Simulation summary

At the DFT-HSE06 level, a Cu atom occupying a Hf lattice site (CuHf) in monoclinic hafnium oxide (space group P2₁/c) (spin-polarized, total moment 2 μB at charge state +1 and 1 μB at charge state 0) (remark: the same atoms are lower as another defect; the spin is unsure; the host also self-traps holes; such barriers missed their lab check, and real ones can be far lower) shows a classical thermal barrier for hole capture from the 1D configuration-coordinate model, starting charge state 0 of 0.10 eV. At the DFT-r2SCAN level, a W atom occupying a Zr lattice site (WZr) in monoclinic zirconia (space group P2₁/c) (spin-polarized, total moment 0 μB at charge state +2 and 1 μB at charge state +1) (remark: the host also self-traps holes; such barriers missed their lab check, and real ones can be far lower) shows a classical thermal barrier for hole capture from the 1D configuration-coordinate model, starting charge state +1 of 0.86 eV and a ΔEb for h⁺ capture (Marcus), initial charge state +1 of 0.75 eV. At the DFT-HSE06 level, interstitial Au (Auᵢ) in diamond cubic silicon (spin-polarized, total moment 0 μB at charge state +1 and 1 μB at charge state 0) (remark: one charge is never the lowest (negative U); one vibration describes it poorly; from an extrapolated curve; such barriers missed their lab check, and real ones can be far lower) shows a height of the crossing point above the initial-state minimum in the configuration coordinate diagram, electron capture at q = +1 of 0.00 eV and a Marcus-theory energy barrier to electron capture, initial charge +1 of 0.00 eV. According to DFT-HSE06, a Pt atom occupying a Si lattice site (PtSi) in 4H-silicon carbide (hexagonal Si site, spin moment 1 μB in charge state +1 and 2 μB in charge state 0) (remark: the spin is unsure; from an extrapolated curve; such barriers missed their lab check, and real ones can be far lower) has a height of the crossing point above the initial-state minimum in the configuration coordinate diagram, electron capture at q = +1 of 2.34 eV and a classical thermal barrier for hole capture from the 1D configuration-coordinate model, starting charge state 0 of 0.72 eV. At the DFT-r2SCAN level, a Tc substitutional on Ga in InGaZnO$_{4}$ (IGZO) (space group No. 10) (cation-ordered structure, total magnetic moment 1 μB for q = +3 and 2 μB for q = +2) (remark: one charge would lose its carrier to a band; from an extrapolated curve; such barriers missed their lab check, and real ones can be far lower) shows a height of the crossing point above the initial-state minimum in the configuration coordinate diagram, electron capture at q = +3 of 0.42 eV, a Marcus-theory energy barrier to electron capture, initial charge +3 of 0.57 eV and a ΔEb for h⁺ capture (Marcus), initial charge state +2 of 0.33 eV. According to HISS, an Y atom occupying a Si lattice site (YSi) in β-silicon nitride (spin-polarized, total moment 1 μB at charge state 0 and 0 μB at charge state -1) (remark: from an extrapolated curve; such barriers missed their lab check, and real ones can be far lower) has a classical thermal barrier for hole capture from the 1D configuration-coordinate model, starting charge state -1 of 0.01 eV. At the DD-r2SCAN level, a Ge atom occupying an Al lattice site (GeAl) in w-aluminum nitride (spin-polarized, total moment 1 μB at charge state 0 and 0 μB at charge state -1) (remark: one charge is never the lowest (negative U); one vibration describes it poorly; such barriers missed their lab check, and real ones can be far lower) shows a height of the crossing point above the initial-state minimum in the configuration coordinate diagram, electron capture at q = 0 of 0.01 eV, a Marcus-theory energy barrier to electron capture, initial charge 0 of 0.00 eV and a ΔEb for h⁺ capture (Marcus), initial charge state -1 of 1.54 eV. At the HISS level, interstitial Fe (Feᵢ) in α-quartz silica (space group P3₂21) (net magnetization 3 μB (q = -1), 2 μB (q = -2), metastable geometry for q = -2) (remark: one vibration describes it poorly; such barriers missed their lab check, and real ones can be far lower) shows a height of the crossing point above the initial-state minimum in the configuration coordinate diagram, electron capture at q = -1 of 1.23 eV. According to DFT-r2SCAN, a vacancy of O in HfSiO4 (space group I41/amd) (net spin 1 μB at charge +1 and 0 μB at charge 0) (remark: one charge is never the lowest (negative U); such barriers missed their lab check, and real ones can be far lower) has a height of the crossing point above the initial-state minimum in the configuration coordinate diagram, electron capture at q = +1 of 1.15 eV, a Marcus-theory energy barrier to electron capture, initial charge +1 of 0.99 eV, a classical thermal barrier for hole capture from the 1D configuration-coordinate model, starting charge state 0 of 0.17 eV and a ΔEb for h⁺ capture (Marcus), initial charge state 0 of 0.14 eV. At the DD-r2SCAN level, a vacancy of P in zinc-blende InP (space group F-43m) (net spin 0 μB at charge +1 and 1 μB at charge 0) (remark: one charge is never the lowest (negative U); from an extrapolated curve; such barriers missed their lab check, and real ones can be far lower) shows a classical thermal barrier for hole capture from the 1D configuration-coordinate model, starting charge state 0 of 1.43 eV. According to HISS, a Ga atom occupying an Al lattice site (GaAl) in sapphire (alumina) (spin-polarized, total moment 0 μB at charge state 0 and 1 μB at charge state -1) (remark: one charge is never the lowest (negative U); from an extrapolated curve; such barriers missed their lab check, and real ones can be far lower) has a height of the crossing point above the initial-state minimum in the configuration coordinate diagram, electron capture at q = 0 of 0.22 eV and a Marcus-theory energy barrier to electron capture, initial charge 0 of 0.22 eV. According to HISS, a Ga-site vacancy (VGa) in β-gallium oxide (at the Ga site with 4 O neighbors (average distance 1.84 Å), spin moment 2 μB in the +1 charge state and 1 μB in the 0 charge state) (remark: the same atoms are lower as another defect; one charge is never the lowest (negative U); the host also self-traps holes; such barriers missed their lab check, and real ones can be far lower) has a classical thermal barrier for hole capture from the 1D configuration-coordinate model, starting charge state 0 of 0.16 eV and a ΔEb for h⁺ capture (Marcus), initial charge state 0 of 0.13 eV. According to DD-r2SCAN, interstitial B in zinc-blende SiGe (space group F-43m) (an ordered alloy, net spin 0 μB at charge +1 and 1 μB at charge 0, in a metastable form at charge +1) (remark: one charge is never the lowest (negative U); from an extrapolated curve; such barriers missed their lab check, and real ones can be far lower) has a classical thermal barrier for hole capture from the 1D configuration-coordinate model, starting charge state 0 of 0.10 eV. At the DFT-r2SCAN level, Sn on Ge's site next to interstitial H in diamond-cubic Ge (space group Fd-3m) (net spin 1 μB at charge 0 and 0 μB at charge -1) (remark: one charge is never the lowest (negative U); the carrier changes its orbital on the way; from an extrapolated curve; such barriers missed their lab check, and real ones can be far lower) shows a height of the crossing point above the initial-state minimum in the configuration coordinate diagram, electron capture at q = 0 of 0.18 eV and a classical thermal barrier for hole capture from the 1D configuration-coordinate model, starting charge state -1 of 0.01 eV. At the HISS level, a Rh atom occupying a Ga lattice site (RhGa) in wurtzite gallium nitride (spin-polarized, total moment 2 μB at charge state 0 and 3 μB at charge state -1) (remark: from an extrapolated curve; such barriers missed their lab check, and real ones can be far lower) shows a classical thermal barrier for hole capture from the 1D configuration-coordinate model, starting charge state -1 of 1.01 eV. According to HISS, Pt on Hf's site in HfZrO4 (space group Pc) (net spin 0 μB at charge -2 and 1 μB at charge -3, in a metastable form at charge -3) (remark: one charge is never the lowest (negative U); such barriers missed their lab check, and real ones can be far lower) has a height of the crossing point above the initial-state minimum in the configuration coordinate diagram, electron capture at q = -2 of 0.06 eV and a Marcus-theory energy barrier to electron capture, initial charge -2 of 0.06 eV.